Compound; Symmetry; Method; Remark; Result
InMoO3; P-1; r2SCAN+U; -; "largest atomic moment 1.62 μB; magnetisation 0.09 T; lead of parallel spins over the best other order -36.5 meV per magnetic atom"
Ba6Sb3O; Cmc21; r2SCAN+rVV10; the magnetic order is undecided; "largest atomic moment 0.05 μB; magnetisation 0.02 T; size of the spin polarisation at Fermi level 64 %"